Simulation summary

With Boltzmann equation in r²SCAN, we obtain for holmium platinum telluride (Ho₅Pt₂Te₂) (Cmcm) (temperature: 300) (remark: without scattering by electrons; metallic, and in good metals electrons carry most of the heat; the lattice part leaves out scattering by electrons, so may be too high) a mean lattice thermal conductivity at 300 K by the Boltzmann equation in r2SCAN of 0.50 W/(m K), a lattice thermal conductivity in its worst direction at 300 K by the Boltzmann equation in r2SCAN of 0.41 W/(m K) and a ratio of the best direction's lattice thermal conductivity to the worst's at 300 K by the Boltzmann equation in r2SCAN of 1.51.
With Boltzmann equation in r²SCAN+rVV10, we obtain for Ge₂Te₃ (R-3) (temperature: 300) a mean lattice thermal conductivity at 300 K by the Boltzmann equation in r2SCAN of 0.51 W/(m K), a mean width of the phonons, as a share of their frequency, in r2SCAN with dispersion forces at 300 K of 3.6 % and a share of the lattice thermal conductivity that is tunnelling between modes at 300 K by the Boltzmann equation in r2SCAN of 20.00 %.
Calculations on Al₂MgGeN₄ (Pmn2₁) (temperature: 300) with Boltzmann equation in r²SCAN yield a mean lattice thermal conductivity at 300 K by the Boltzmann equation in r2SCAN of 89.87 W/(m K), a lattice thermal conductivity in its worst direction at 300 K by the Boltzmann equation in r2SCAN of 82.98 W/(m K), a ratio of the best direction's lattice thermal conductivity to the worst's at 300 K by the Boltzmann equation in r2SCAN of 1.13, a mean width of the phonons, as a share of their frequency, at 300 K by the Boltzmann equation in r2SCAN of 0.29 % and a share of the lattice thermal conductivity that is tunnelling between modes at 300 K by the Boltzmann equation in r2SCAN of 0.23 %.
With Boltzmann equation in r²SCAN, we obtain for Hf4PdC3 (P63/mmc) (temperature: 300) (remark: without scattering by electrons; metallic, and in good metals electrons carry most of the heat; the lattice part leaves out scattering by electrons, so may be too high) a mean lattice thermal conductivity at 300 K by the Boltzmann equation in r2SCAN of 7.03 W/(m K), a lattice thermal conductivity in its worst direction at 300 K by the Boltzmann equation in r2SCAN of 3.34 W/(m K) and a ratio of the best direction's lattice thermal conductivity to the worst's at 300 K by the Boltzmann equation in r2SCAN of 2.66.
Calculations on silver zinc indium telluride (AgZn₂InTe₄) (I-4) (temperature: 300) with Boltzmann equation in r²SCAN yield a mean lattice thermal conductivity at 300 K by the Boltzmann equation in r2SCAN of 3.81 W/(m K), a lattice thermal conductivity in its worst direction at 300 K by the Boltzmann equation in r2SCAN of 3.74 W/(m K), a ratio of the best direction's lattice thermal conductivity to the worst's at 300 K by the Boltzmann equation in r2SCAN of 1.02, a mean width of the phonons, as a share of their frequency, in r2SCAN at 300 K of 1.6 % and a share of the lattice thermal conductivity that is tunnelling between modes at 300 K by the Boltzmann equation in r2SCAN of 2.25 %.
With Boltzmann equation in r²SCAN, we obtain for Mg2TaN3 (Cmc21) (temperature: 300, grain: 1) a mean lattice thermal conductivity at 300 K by the Boltzmann equation in r2SCAN of 33.72 W/(m K), a lattice thermal conductivity in its worst direction at 300 K by the Boltzmann equation in r2SCAN of 31.39 W/(m K), a ratio of the best direction's lattice thermal conductivity to the worst's at 300 K by the Boltzmann equation in r2SCAN of 1.20, a mean width of the phonons, as a share of their frequency, at 300 K by the Boltzmann equation in r2SCAN of 0.59 %, a share of the lattice thermal conductivity that is tunnelling between modes at 300 K by the Boltzmann equation in r2SCAN of 0.44 % and a mean lattice thermal conductivity in grains of 1 nm at 300 K by the Boltzmann equation in r2SCAN of 1.18 W/(m K).
With Boltzmann equation in r²SCAN, we obtain for MgZrO3 (R-3) (temperature: 300) a mean lattice thermal conductivity at 300 K by the Boltzmann equation in r2SCAN of 8.93 W/(m K), a lattice thermal conductivity in its worst direction at 300 K by the Boltzmann equation in r2SCAN of 8.77 W/(m K), a ratio of the best direction's lattice thermal conductivity to the worst's at 300 K by the Boltzmann equation in r2SCAN of 1.06, a mean width of the phonons, as a share of their frequency, in r2SCAN at 300 K of 1.9 % and a share of the lattice thermal conductivity that is tunnelling between modes at 300 K by the Boltzmann equation in r2SCAN of 4.53 %.
Calculations on chalcopyrite magnesium germanium diphosphide with Boltzmann equation in r²SCAN yield a mean lattice thermal conductivity at 300 K by the Boltzmann equation in r2SCAN of 23.66 W/(m K), a lattice thermal conductivity in its worst direction at 300 K by the Boltzmann equation in r2SCAN of 22.57 W/(m K), a ratio of the best direction's lattice thermal conductivity to the worst's at 300 K by the Boltzmann equation in r2SCAN of 1.15, a mean width of the phonons, as a share of their frequency, at 300 K by the Boltzmann equation in r2SCAN of 0.67 % and a share of the lattice thermal conductivity that is tunnelling between modes at 300 K by the Boltzmann equation in r2SCAN of 0.93 %.